Relaxed structures from a DFT study of these cases:
- the reaction Zr* + F* + Hacnac(g) → Zr(acnac)* + HF(g) (acnac = 4-iminopent-2-en-2-olate) at a top Zr atom (originally bonded to 6 F; already out on the surface, 6.4 Å from its lattice site) on fluorinated monoclinic ZrO2(-111), with 18.0 F per nm²
- the reaction Zr(acnac)* + 3 F* → Zr vacancy + ZrF3(acnac)(g) (acnac = 4-iminopent-2-en-2-olate) at a top Zr atom (originally bonded to 6 F; already out on the surface, 6.4 Å from its lattice site) on fluorinated monoclinic ZrO2(-111), with 18.0 F per nm²
- the reaction Zr* + 4 F* → Zr vacancy + ZrF4(g) at a top Zr atom (originally bonded to 6 F; already out on the surface, 6.4 Å from its lattice site) on fluorinated monoclinic ZrO2(-111), with 18.0 F per nm²
- the reaction Zr* + 4 F* + Hacnac(g) → Zr vacancy + ZrF3(acnac)(g) + HF(g) (acnac = 4-iminopent-2-en-2-olate) at a top Zr atom (originally bonded to 6 F; already out on the surface, 6.4 Å from its lattice site) on fluorinated monoclinic ZrO2(-111), with 18.0 F per nm²
- a top Zr atom (originally bonded to 6 F; already out on the surface, 6.4 Å from its lattice site) carrying 1 acnac (the surface has 1 F fewer; acnac = 4-iminopent-2-en-2-olate) on fluorinated monoclinic ZrO2(-111), with 18.0 F per nm²

They can include metastable forms and reference structures, such as a clean host or a free molecule. Learned potentials proposed many of the starting structures, and made any amorphous part.

A slab (C5F47H8NO49Zr36), relaxed in r2SCAN+rVV10 with the first 48 atoms held:
146
Lattice="11.9703 0 0 -4.9808 11.1149 0 0 0 30" pbc="T T F"
F 9.416 1.998 6.005
F 3.769 5.708 6.004
F -1.879 9.416 6
F 6.556 1.361 6.582
F 0.907 5.067 6.582
F 7.224 8.771 6.582
F 2.499 2.951 6.812
F 8.819 6.657 6.812
F 3.168 10.36 6.813
F -0.054 2.424 6.918
F 6.268 6.127 6.92
F 0.618 9.832 6.919
F 1.662 0.015 7.116
F 7.983 3.722 7.116
F 2.332 7.427 7.116
F 10.669 0.321 7.457
F 5.018 4.027 7.457
F -0.633 7.733 7.457
Zr 9.733 2.516 7.792
Zr 4.082 6.221 7.793
Zr -1.568 9.925 7.79
O 4.276 0.652 7.855
O -1.375 4.358 7.854
O 4.945 8.062 7.856
Zr 6.382 0.217 8.083
Zr 0.73 3.923 8.081
Zr 7.05 7.628 8.082
Zr 3.832 2.529 8.253
Zr -1.818 6.235 8.253
Zr 4.502 9.94 8.254
F 8.421 0.907 8.529
F 2.77 4.612 8.528
F -2.88 8.319 8.529
Zr 0.496 0.382 8.725
Zr 6.815 4.087 8.724
Zr 1.165 7.793 8.724
F 1.828 2.098 8.913
F 8.149 5.802 8.914
F 2.499 9.507 8.915
O 5.924 2.207 8.965
O 0.273 5.912 8.964
O 6.593 9.617 8.966
O -0.662 2.122 9.224
O 5.658 5.827 9.225
O 0.008 9.533 9.225
O 8.57 3.279 9.473
O 2.92 6.984 9.473
O -2.73 10.69 9.473
O 3.853 2.944 10.199
O -1.805 6.669 10.201
O 4.514 10.354 10.221
O 6.673 0.232 10.548
O 1.005 3.95 10.512
O 7.315 7.675 10.529
O 0.222 0.286 10.846
O 6.541 3.978 10.841
O 0.888 7.689 10.836
Zr 5.573 2.006 11.122
Zr -0.118 5.735 11.146
Zr 6.211 9.441 11.164
O 4.265 0.454 11.336
Zr -0.295 2.365 11.328
O -1.403 4.163 11.286
Zr 6.031 6.07 11.33
O 4.911 7.869 11.341
Zr 0.393 9.76 11.344
O 9.715 1.74 11.484
Zr 8.616 3.544 11.548
O 4.048 5.427 11.534
Zr 2.951 7.236 11.526
O -1.589 9.144 11.53
Zr -2.69 10.94 11.537
Zr 2.769 3.869 11.722
Zr 8.456 0.162 11.808
Zr -2.871 7.585 11.757
O 1.787 1.908 12.018
O 8.068 5.631 11.993
O 2.446 9.271 12.051
O 7.333 1.948 12.399
O 1.64 5.653 12.394
O -3.981 9.385 12.404
O 4.494 2.934 12.676
O -1.167 6.633 12.71
O 5.147 10.353 12.755
O -0.22 2.671 13.407
O 6.002 6.258 13.394
O 0.369 9.9 13.415
O 2.654 0.081 13.648
O 9.039 3.937 13.632
O 3.275 7.381 13.664
O 2.437 3.693 13.899
O -3.287 7.38 13.884
O 2.954 10.988 13.917
F 6.522 3.764 13.993
F 0.134 0.163 14.056
Zr 1.534 1.814 14.115
Zr 7.802 5.528 14.114
Zr 2.13 9.142 14.167
F 5.51 1.2 14.308
O 9.543 1.593 14.258
F 0.78 7.398 14.26
F 6.21 8.598 14.314
Zr 4.515 3.343 14.617
F -0.159 5.022 14.592
Zr 7.543 1.884 14.692
Zr 2.026 5.653 14.675
Zr -1.286 7.02 14.73
Zr 5.108 10.865 14.744
Zr -3.754 9.369 14.78
O -1.657 8.95 14.976
Zr 10.519 3.219 15.111
O 4.078 5.212 15.061
Zr 4.904 7.083 15.119
Zr -0.783 10.751 15.108
F 3.309 1.869 15.421
F 3.983 9.235 15.401
F 9.447 5.561 15.531
F 0.543 2.397 15.757
F 6.636 5.871 15.758
F 1.005 9.628 15.787
F 8.483 3.237 15.949
F 5.849 2.829 16.049
F 2.723 7.168 15.959
F 6.571 10.153 16.031
F -2.933 10.868 15.962
F 7.612 0.733 16.239
F 1.721 4.761 16.336
F 8.156 8.154 16.263
O 10.332 1.331 16.439
F -0.39 6.849 16.46
F 4.504 0.167 16.905
F 5.215 7.583 16.923
N -1.021 4.029 17.105
H -0.699 4.996 17.089
C 10.316 1.185 17.752
H 4.038 10.61 17.754
H 5.723 10.221 18.094
C -0.992 3.529 18.309
C 4.937 10.956 18.268
C 10.618 2.194 18.624
H -0.316 5.408 19.114
H 4.726 11 19.333
C -0.566 4.403 19.449
H 10.585 1.944 19.676
H 0.304 3.965 19.942
H -1.364 4.459 20.193

A slab (C5F47H8NO49Zr36), relaxed in r2SCAN+rVV10 with the first 48 atoms held:
146
Lattice="11.9703 0 0 -4.9808 11.1149 0 0 0 30" pbc="T T F"
F 9.416 1.998 6.005
F 3.769 5.708 6.004
F -1.879 9.416 6
F 6.556 1.361 6.582
F 0.907 5.067 6.582
F 7.224 8.771 6.582
F 2.499 2.951 6.812
F 8.819 6.657 6.812
F 3.168 10.36 6.813
F -0.054 2.424 6.918
F 6.268 6.127 6.92
F 0.618 9.832 6.919
F 1.662 0.015 7.116
F 7.983 3.722 7.116
F 2.332 7.427 7.116
F 10.669 0.321 7.457
F 5.018 4.027 7.457
F -0.633 7.733 7.457
Zr 9.733 2.516 7.792
Zr 4.082 6.221 7.793
Zr -1.568 9.925 7.79
O 4.276 0.652 7.855
O -1.375 4.358 7.854
O 4.945 8.062 7.856
Zr 6.382 0.217 8.083
Zr 0.73 3.923 8.081
Zr 7.05 7.628 8.082
Zr 3.832 2.529 8.253
Zr -1.818 6.235 8.253
Zr 4.502 9.94 8.254
F 8.421 0.907 8.529
F 2.77 4.612 8.528
F -2.88 8.319 8.529
Zr 0.496 0.382 8.725
Zr 6.815 4.087 8.724
Zr 1.165 7.793 8.724
F 1.828 2.098 8.913
F 8.149 5.802 8.914
F 2.499 9.507 8.915
O 5.924 2.207 8.965
O 0.273 5.912 8.964
O 6.593 9.617 8.966
O -0.662 2.122 9.224
O 5.658 5.827 9.225
O 0.008 9.533 9.225
O 8.57 3.279 9.473
O 2.92 6.984 9.473
O -2.73 10.69 9.473
O 3.855 2.974 10.202
O -1.795 6.665 10.197
O 4.521 10.371 10.201
O 6.658 0.254 10.528
O 1.016 3.945 10.528
O 7.331 7.656 10.519
O 0.23 0.284 10.847
O 6.546 3.998 10.848
O 0.892 7.695 10.841
Zr 5.539 2.036 11.147
Zr -0.074 5.712 11.119
Zr 6.219 9.438 11.145
O 4.238 0.461 11.291
Zr -0.283 2.361 11.348
O -1.397 4.167 11.317
Zr 6.034 6.074 11.338
O 4.914 7.876 11.299
Zr 0.386 9.785 11.338
O 9.701 1.741 11.541
Zr 8.618 3.555 11.549
Zr 2.956 7.249 11.544
Zr -2.688 10.948 11.538
O 4.074 5.448 11.569
O -1.578 9.136 11.586
Zr 8.444 0.167 11.742
Zr -2.876 7.563 11.735
Zr 2.799 3.87 11.775
O 1.811 1.895 12.025
O 8.094 5.62 12.038
O 2.436 9.324 12.023
O 7.307 1.969 12.394
O 1.673 5.656 12.39
O -3.99 9.358 12.4
O 4.484 2.918 12.716
O -1.171 6.591 12.669
O 5.186 10.35 12.698
O -0.27 2.528 13.377
O 6.086 6.394 13.405
O 0.427 10.149 13.402
O 3.304 7.515 13.648
O 2.592 0.026 13.676
O 8.866 3.775 13.685
O 2.361 3.684 13.919
O -3.213 7.367 13.903
F 0.819 7.554 13.894
O 3.07 11.107 13.892
Zr 1.426 1.832 14.109
Zr 2.148 9.247 14.128
F 6.416 3.806 14.208
Zr 7.793 5.518 14.161
F 0.174 0.041 14.344
F -0.114 4.944 14.458
F 5.56 1.397 14.571
Zr 7.701 2.033 14.597
Zr -1.141 7.004 14.603
F 6.238 8.798 14.558
Zr 4.383 3.373 14.745
Zr 1.951 5.711 14.738
Zr -3.565 9.354 14.667
Zr 5.093 10.805 14.708
O 9.714 1.624 14.864
O 4.041 5.317 14.871
O -1.498 8.919 14.933
Zr 4.889 7.138 15.123
Zr -0.746 10.825 15.144
F 3.199 1.795 15.428
F 3.887 9.26 15.421
F -2.388 5.576 15.486
Zr -1.481 3.409 15.607
F 0.388 2.397 15.819
F 6.661 5.985 15.777
F 1.025 9.644 15.765
F 8.316 3.521 16.009
F 0.27 6.738 16.026
F 2.741 7.165 15.967
F -2.823 10.725 16.034
F 7.512 1.022 16.247
F 1.952 4.578 16.294
F 8.1 8.347 16.266
F 5.285 3.242 16.435
F 5.865 10.643 16.474
F 4.56 0.173 16.947
F 5.124 7.55 16.955
O -0.754 4.499 17.131
H 9.446 1.453 17.275
N 10.129 2.196 17.386
H 1.314 5.798 18.247
C -0.228 4.343 18.317
C 10.718 2.151 18.557
C 0.467 5.531 18.88
H -0.213 6.385 18.876
C -0.377 3.166 19.004
H 11.061 0.15 19.138
H 9.395 0.666 19.355
C 10.432 0.988 19.453
H 0.811 5.343 19.895
H 0.07 3.072 19.982
H 10.649 1.213 20.496

A slab (C5F47H8NO49Zr36), relaxed in r2SCAN+rVV10 with the first 48 atoms held:
146
Lattice="11.9703 0 0 -4.9808 11.1149 0 0 0 30" pbc="T T F"
F 9.416 1.998 6.005
F 3.769 5.708 6.004
F -1.879 9.416 6
F 6.556 1.361 6.582
F 0.907 5.067 6.582
F 7.224 8.771 6.582
F 2.499 2.951 6.812
F 8.819 6.657 6.812
F 3.168 10.36 6.813
F -0.054 2.424 6.918
F 6.268 6.127 6.92
F 0.618 9.832 6.919
F 1.662 0.015 7.116
F 7.983 3.722 7.116
F 2.332 7.427 7.116
F 10.669 0.321 7.457
F 5.018 4.027 7.457
F -0.633 7.733 7.457
Zr 9.733 2.516 7.792
Zr 4.082 6.221 7.793
Zr -1.568 9.925 7.79
O 4.276 0.652 7.855
O -1.375 4.358 7.854
O 4.945 8.062 7.856
Zr 6.382 0.217 8.083
Zr 0.73 3.923 8.081
Zr 7.05 7.628 8.082
Zr 3.832 2.529 8.253
Zr -1.818 6.235 8.253
Zr 4.502 9.94 8.254
F 8.421 0.907 8.529
F 2.77 4.612 8.528
F -2.88 8.319 8.529
Zr 0.496 0.382 8.725
Zr 6.815 4.087 8.724
Zr 1.165 7.793 8.724
F 1.828 2.098 8.913
F 8.149 5.802 8.914
F 2.499 9.507 8.915
O 5.924 2.207 8.965
O 0.273 5.912 8.964
O 6.593 9.617 8.966
O -0.662 2.122 9.224
O 5.658 5.827 9.225
O 0.008 9.533 9.225
O 8.57 3.279 9.473
O 2.92 6.984 9.473
O -2.73 10.69 9.473
O 3.855 2.973 10.202
O -1.795 6.665 10.197
O 4.521 10.371 10.2
O 6.658 0.255 10.528
O 1.016 3.945 10.529
O 7.332 7.656 10.519
O 0.23 0.284 10.847
O 6.546 3.998 10.848
O 0.891 7.695 10.841
Zr 5.539 2.036 11.147
Zr -0.074 5.713 11.119
Zr 6.219 9.438 11.145
O 4.238 0.461 11.29
Zr -0.283 2.361 11.349
O -1.397 4.167 11.316
Zr 6.035 6.074 11.339
O 4.914 7.875 11.299
Zr 0.386 9.784 11.338
O 9.702 1.742 11.541
Zr 8.618 3.555 11.548
Zr 2.956 7.249 11.544
Zr -2.688 10.949 11.538
O 4.075 5.447 11.571
O -1.578 9.136 11.586
Zr 8.444 0.167 11.742
Zr -2.875 7.563 11.735
Zr 2.798 3.87 11.774
O 1.809 1.895 12.026
O 8.094 5.619 12.038
O 2.437 9.324 12.023
O 7.308 1.97 12.393
O 1.674 5.657 12.388
O -3.99 9.359 12.4
O 4.484 2.917 12.716
O -1.171 6.591 12.67
O 5.184 10.349 12.697
O -0.269 2.534 13.38
O 6.087 6.396 13.406
O 0.427 10.148 13.401
O 3.302 7.513 13.649
O 2.595 0.027 13.675
O 8.871 3.776 13.685
O 2.362 3.686 13.917
O -3.213 7.368 13.903
F 0.819 7.555 13.894
O 3.069 11.106 13.891
Zr 1.428 1.833 14.111
Zr 2.148 9.247 14.127
F 6.418 3.807 14.199
Zr 7.795 5.519 14.161
F 0.174 0.042 14.334
F -0.111 4.947 14.456
F 5.562 1.394 14.568
Zr 7.7 2.034 14.597
Zr -1.14 7.006 14.603
F 6.237 8.798 14.555
Zr 4.386 3.374 14.742
Zr 1.954 5.713 14.737
Zr -3.566 9.356 14.666
Zr 5.093 10.804 14.706
O 9.713 1.623 14.857
O 4.044 5.317 14.872
O -1.498 8.921 14.934
Zr 4.892 7.138 15.123
Zr -0.746 10.826 15.144
F 3.202 1.799 15.428
F 3.886 9.261 15.422
F -2.386 5.577 15.484
Zr -1.479 3.409 15.595
F 0.389 2.393 15.82
F 6.662 5.983 15.777
F 1.025 9.646 15.764
F 8.315 3.522 16.005
F 0.271 6.74 16.026
F 2.746 7.161 15.97
F -2.826 10.73 16.031
F 7.517 1.019 16.246
F 1.954 4.576 16.291
F 8.1 8.35 16.265
F 5.3 3.237 16.426
F 5.874 10.643 16.468
F 4.558 0.174 16.947
F 5.131 7.559 16.952
O -0.758 4.495 17.124
H 9.441 1.451 17.261
N 10.125 2.192 17.374
H 1.322 5.778 18.25
C -0.231 4.336 18.309
C 10.717 2.142 18.542
C 0.466 5.521 18.875
H -0.209 6.38 18.857
C -0.378 3.157 18.991
H 11.185 0.199 19.218
H 9.46 0.547 19.238
C 10.443 0.974 19.435
H 0.797 5.336 19.894
H 0.072 3.057 19.968
H 10.526 1.242 20.486

A slab (C5F47H8NO49Zr36), relaxed in r2SCAN+rVV10 with the first 48 atoms held:
146
Lattice="11.9703 0 0 -4.9808 11.1149 0 0 0 30" pbc="T T F"
F 9.416 1.998 6.005
F 3.769 5.708 6.004
F -1.879 9.416 6
F 6.556 1.361 6.582
F 0.907 5.067 6.582
F 7.224 8.771 6.582
F 2.499 2.951 6.812
F 8.819 6.657 6.812
F 3.168 10.36 6.813
F -0.054 2.424 6.918
F 6.268 6.127 6.92
F 0.618 9.832 6.919
F 1.662 0.015 7.116
F 7.983 3.722 7.116
F 2.332 7.427 7.116
F 10.669 0.321 7.457
F 5.018 4.027 7.457
F -0.633 7.733 7.457
Zr 9.733 2.516 7.792
Zr 4.082 6.221 7.793
Zr -1.568 9.925 7.79
O 4.276 0.652 7.855
O -1.375 4.358 7.854
O 4.945 8.062 7.856
Zr 6.382 0.217 8.083
Zr 0.73 3.923 8.081
Zr 7.05 7.628 8.082
Zr 3.832 2.529 8.253
Zr -1.818 6.235 8.253
Zr 4.502 9.94 8.254
F 8.421 0.907 8.529
F 2.77 4.612 8.528
F -2.88 8.319 8.529
Zr 0.496 0.382 8.725
Zr 6.815 4.087 8.724
Zr 1.165 7.793 8.724
F 1.828 2.098 8.913
F 8.149 5.802 8.914
F 2.499 9.507 8.915
O 5.924 2.207 8.965
O 0.273 5.912 8.964
O 6.593 9.617 8.966
O -0.662 2.122 9.224
O 5.658 5.827 9.225
O 0.008 9.533 9.225
O 8.57 3.279 9.473
O 2.92 6.984 9.473
O -2.73 10.69 9.473
O 3.85 2.975 10.183
O -1.817 6.657 10.215
O 4.538 10.384 10.202
O 6.675 0.232 10.533
O 0.993 3.95 10.519
O 7.353 7.636 10.603
O 0.228 0.297 10.832
O 6.551 4.007 10.824
O 0.899 7.713 10.836
Zr 5.553 2.014 11.124
O 4.241 0.46 11.248
Zr -0.138 5.754 11.156
Zr 6.245 9.438 11.176
Zr -0.269 2.358 11.283
O -1.403 4.146 11.333
O 4.917 7.871 11.262
Zr 0.386 9.783 11.342
Zr 6.049 6.071 11.391
Zr 8.609 3.557 11.488
Zr 2.982 7.271 11.495
O 9.754 1.748 11.615
O 4.077 5.445 11.631
O -1.568 9.153 11.595
Zr -2.686 10.981 11.566
Zr 2.779 3.836 11.747
Zr 8.482 0.143 11.768
Zr -2.84 7.573 11.848
O 1.721 1.926 12.08
O 8.102 5.565 12.126
O 2.469 9.304 12.052
O 7.36 1.981 12.315
O 1.667 5.695 12.348
O -3.957 9.421 12.411
O 4.438 2.869 12.623
O -1.154 6.564 12.732
O 5.197 10.302 12.712
F -0.244 2.679 13.391
O 6.077 6.529 13.44
O 0.49 10.199 13.386
O 2.701 0.116 13.683
F 8.894 3.685 13.673
O 3.272 7.434 13.659
O 8.117 0.017 13.908
O 2.446 3.761 13.907
O -3.244 7.433 13.954
O 6.457 3.896 14.084
F 0.778 7.604 14.113
Zr 2.152 9.268 14.145
Zr 7.715 5.496 14.236
Zr 1.442 1.782 14.306
Zr 2.114 5.777 14.436
O 0.212 0.151 14.488
Zr 7.548 2.04 14.521
O 5.635 1.468 14.584
Zr 4.574 3.369 14.601
F 6.273 8.871 14.729
Zr -3.494 9.499 14.689
Zr -1.242 7.031 14.824
O -1.451 9.026 14.813
Zr 5.237 10.866 14.775
F 9.688 1.697 14.922
F 0.196 5.316 14.889
O 4.069 5.321 15.07
Zr -0.622 10.96 15.128
Zr 4.906 7.17 15.168
F 3.929 9.204 15.344
F 3.288 1.881 15.401
F 9.428 5.511 15.44
F 1.045 9.742 15.792
F 0.815 2.582 15.932
F 6.68 6.154 15.858
F 2.449 7.072 15.961
F 7.74 3.27 16.137
F -2.555 10.841 16.1
F 7.486 0.844 16.318
F -3.76 8.556 16.343
F 5.174 3.2 16.622
F -0.597 7.111 16.623
F 5.457 10.807 16.684
F 4.926 0.587 16.96
F 4.949 7.504 17.034
Zr 6.534 2.02 17.812
H -0.56 3.118 17.811
H 9.129 1.049 18.277
N 8.642 1.934 18.405
H 6.643 6.404 18.44
C 9.473 2.924 18.643
H 11.167 1.596 18.67
C -1.027 2.661 18.688
O 6.75 3.782 18.732
C 9.04 4.26 18.841
C 7.724 4.641 18.914
H -2.172 5.013 19.004
C 7.298 6.029 19.23
F 5.975 1.065 19.343
H 8.149 6.696 19.341
H -0.578 3.12 19.569
H 6.711 6.026 20.152

A slab (C5F47H8NO49Zr36), relaxed in r2SCAN+rVV10 with the first 48 atoms held:
146
Lattice="11.9703 0 0 -4.9808 11.1149 0 0 0 30" pbc="T T F"
F 9.416 1.998 6.005
F 3.769 5.708 6.004
F -1.879 9.416 6
F 6.556 1.361 6.582
F 0.907 5.067 6.582
F 7.224 8.771 6.582
F 2.499 2.951 6.812
F 8.819 6.657 6.812
F 3.168 10.36 6.813
F -0.054 2.424 6.918
F 6.268 6.127 6.92
F 0.618 9.832 6.919
F 1.662 0.015 7.116
F 7.983 3.722 7.116
F 2.332 7.427 7.116
F 10.669 0.321 7.457
F 5.018 4.027 7.457
F -0.633 7.733 7.457
Zr 9.733 2.516 7.792
Zr 4.082 6.221 7.793
Zr -1.568 9.925 7.79
O 4.276 0.652 7.855
O -1.375 4.358 7.854
O 4.945 8.062 7.856
Zr 6.382 0.217 8.083
Zr 0.73 3.923 8.081
Zr 7.05 7.628 8.082
Zr 3.832 2.529 8.253
Zr -1.818 6.235 8.253
Zr 4.502 9.94 8.254
F 8.421 0.907 8.529
F 2.77 4.612 8.528
F -2.88 8.319 8.529
Zr 0.496 0.382 8.725
Zr 6.815 4.087 8.724
Zr 1.165 7.793 8.724
F 1.828 2.098 8.913
F 8.149 5.802 8.914
F 2.499 9.507 8.915
O 5.924 2.207 8.965
O 0.273 5.912 8.964
O 6.593 9.617 8.966
O -0.662 2.122 9.224
O 5.658 5.827 9.225
O 0.008 9.533 9.225
O 8.57 3.279 9.473
O 2.92 6.984 9.473
O -2.73 10.69 9.473
O 3.857 2.983 10.183
O -1.817 6.662 10.216
O 4.533 10.383 10.207
O 6.679 0.235 10.536
O 0.998 3.953 10.513
O 7.351 7.632 10.615
O 0.224 0.294 10.831
O 6.551 4.007 10.828
O 0.906 7.719 10.833
Zr 5.557 2.011 11.125
O 4.238 0.458 11.221
Zr -0.136 5.756 11.151
Zr 6.238 9.435 11.18
Zr -0.271 2.362 11.281
O -1.399 4.151 11.31
O 4.923 7.861 11.282
Zr 0.382 9.781 11.326
Zr 6.065 6.06 11.431
Zr 8.606 3.57 11.484
Zr 2.99 7.266 11.496
O 9.758 1.749 11.617
O -1.572 9.155 11.6
Zr -2.692 10.981 11.551
Zr 2.774 3.832 11.742
O 4.085 5.437 11.657
Zr 8.482 0.157 11.781
Zr -2.849 7.561 11.863
O 1.712 1.931 12.073
O 8.115 5.563 12.148
O 2.477 9.31 12.058
O 7.363 1.983 12.325
O 1.671 5.699 12.343
O -3.963 9.418 12.415
O 4.411 2.823 12.63
O -1.137 6.577 12.731
O 5.173 10.295 12.719
F -0.234 2.713 13.392
O 0.496 10.225 13.362
O 6.109 6.52 13.472
O 2.702 0.136 13.646
F 8.96 3.689 13.607
O 3.291 7.432 13.67
O 2.456 3.769 13.906
O 8.112 0.055 13.96
O 6.43 3.908 13.973
O -3.232 7.424 13.972
F 0.8 7.64 14.079
Zr 2.175 9.288 14.133
Zr 1.432 1.794 14.312
Zr 7.763 5.449 14.326
Zr 2.134 5.781 14.433
O 0.195 0.168 14.454
Zr 7.568 2.143 14.542
O 5.669 1.49 14.628
Zr 4.587 3.373 14.581
F 6.274 8.889 14.729
Zr -3.518 9.499 14.68
Zr -1.201 7.064 14.806
O -1.459 9.06 14.795
Zr 5.227 10.89 14.774
F 9.69 1.726 14.938
F 0.217 5.343 14.886
Zr -0.651 10.972 15.007
O 4.084 5.316 15.097
Zr 4.936 7.169 15.157
F 3.927 9.201 15.34
F 3.303 1.892 15.382
F -2.43 5.562 15.452
F 7.93 3.725 15.825
F 1.091 9.834 15.771
F 0.834 2.588 15.942
F 6.701 6.187 15.885
F 2.404 7.057 15.976
F -2.629 10.89 16.034
F -3.761 8.584 16.348
F 7.512 1.289 16.489
F -0.475 7.24 16.582
F 5.247 3.14 16.665
F 5.41 10.776 16.679
F 4.728 0.47 16.941
F 4.914 7.511 17.029
Zr 6.113 1.723 18.007
H 1.399 7.944 18.19
H 2.947 10.687 18.25
H 3.01 8.548 18.609
N 2.022 10.927 18.6
C 1.97 8.516 18.93
F 7.093 3.032 18.959
C 1.363 9.875 19.036
O 4.856 1.191 19.463
H 2.291 0.455 19.616
C 0.051 9.967 19.577
C 4.348 0.02 19.784
H 1.891 7.98 19.878
H -0.427 9.043 19.87
C 2.983 0.069 20.369
H -2.337 10.202 20.69
H 2.963 0.765 21.21

A slab (C5F47H8NO49Zr36), relaxed in r2SCAN+rVV10 with the first 48 atoms held:
146
Lattice="11.9703 0 0 -4.9808 11.1149 0 0 0 30" pbc="T T F"
F 9.416 1.998 6.005
F 3.769 5.708 6.004
F -1.879 9.416 6
F 6.556 1.361 6.582
F 0.907 5.067 6.582
F 7.224 8.771 6.582
F 2.499 2.951 6.812
F 8.819 6.657 6.812
F 3.168 10.36 6.813
F -0.054 2.424 6.918
F 6.268 6.127 6.92
F 0.618 9.832 6.919
F 1.662 0.015 7.116
F 7.983 3.722 7.116
F 2.332 7.427 7.116
F 10.669 0.321 7.457
F 5.018 4.027 7.457
F -0.633 7.733 7.457
Zr 9.733 2.516 7.792
Zr 4.082 6.221 7.793
Zr -1.568 9.925 7.79
O 4.276 0.652 7.855
O -1.375 4.358 7.854
O 4.945 8.062 7.856
Zr 6.382 0.217 8.083
Zr 0.73 3.923 8.081
Zr 7.05 7.628 8.082
Zr 3.832 2.529 8.253
Zr -1.818 6.235 8.253
Zr 4.502 9.94 8.254
F 8.421 0.907 8.529
F 2.77 4.612 8.528
F -2.88 8.319 8.529
Zr 0.496 0.382 8.725
Zr 6.815 4.087 8.724
Zr 1.165 7.793 8.724
F 1.828 2.098 8.913
F 8.149 5.802 8.914
F 2.499 9.507 8.915
O 5.924 2.207 8.965
O 0.273 5.912 8.964
O 6.593 9.617 8.966
O -0.662 2.122 9.224
O 5.658 5.827 9.225
O 0.008 9.533 9.225
O 8.57 3.279 9.473
O 2.92 6.984 9.473
O -2.73 10.69 9.473
O 3.854 2.953 10.203
O -1.818 6.653 10.214
O 4.526 10.37 10.205
O 6.681 0.245 10.547
O 1.002 3.949 10.53
O 7.335 7.639 10.589
O 0.222 0.299 10.831
O 6.552 4 10.824
O 0.887 7.699 10.831
Zr 5.572 2.013 11.136
Zr -0.141 5.747 11.163
Zr 6.218 9.446 11.188
O 4.249 0.466 11.274
Zr -0.264 2.36 11.281
O -1.409 4.147 11.327
O 4.908 7.866 11.294
Zr 0.381 9.78 11.331
Zr 6.038 6.07 11.358
Zr 8.611 3.543 11.498
Zr 2.969 7.254 11.496
O 9.752 1.751 11.555
O 4.06 5.433 11.588
O -1.572 9.145 11.575
Zr -2.694 10.973 11.553
Zr 8.479 0.161 11.783
Zr 2.789 3.823 11.77
Zr -2.847 7.576 11.829
O 2.442 9.283 12.039
O 1.752 1.906 12.07
O 8.084 5.57 12.105
O 7.36 2.01 12.385
O 1.661 5.684 12.361
O -3.968 9.409 12.388
O 4.544 2.92 12.681
O -1.166 6.562 12.741
O 5.159 10.311 12.726
F -0.139 2.826 13.351
O 6.018 6.4 13.423
O 0.434 10.153 13.383
O 2.691 0.064 13.654
F 8.866 3.758 13.695
O 3.252 7.41 13.673
O 3.035 11.086 13.849
O 2.471 3.747 13.912
O -3.262 7.437 13.936
F 0.757 7.59 14.146
Zr 2.134 9.246 14.123
Zr 7.708 5.537 14.199
Zr 1.421 1.756 14.298
O 0.179 0.164 14.381
F 9.824 1.714 14.379
Zr 2.105 5.743 14.445
O 6.582 3.831 14.525
F 6.234 8.81 14.603
O 5.719 1.397 14.741
Zr 7.612 1.944 14.677
Zr 4.616 3.355 14.659
Zr -3.571 9.5 14.676
Zr -1.261 7.013 14.835
Zr 5.18 10.875 14.822
F 0.177 5.299 14.89
O -1.494 9.005 14.867
O 4.08 5.301 15.075
Zr -0.68 10.904 15.059
Zr 4.894 7.161 15.184
F 3.316 1.823 15.302
F 3.901 9.172 15.359
F 9.383 5.53 15.485
F 6.71 6.268 15.835
F 1.078 9.813 15.796
F 0.84 2.551 15.937
F 2.421 7.012 15.994
F -2.665 10.874 16.047
F 8.59 0.611 16.073
F -3.817 8.558 16.323
F -0.563 7.12 16.618
F 5.88 10.53 16.58
F 7.299 2.53 16.712
F 4.759 3.222 16.797
F 4.697 0.508 16.99
F 4.874 7.438 17.059
H 2.482 8.417 18.017
H 8.114 0.41 18.079
Zr 5.8 1.981 18.132
H 3.842 9.513 18.307
N 7.19 0.363 18.497
C 2.895 9.157 18.709
C 1.905 10.257 18.898
F 6.228 3.422 19.282
C 0.657 9.924 19.484
O 4.799 0.997 19.567
H 3.075 8.633 19.65
H 0.485 8.885 19.724
H -2.426 10.662 19.73
C -0.324 10.83 19.801
C -1.614 10.441 20.429
H -1.64 9.385 20.681
H -1.785 11.045 21.321
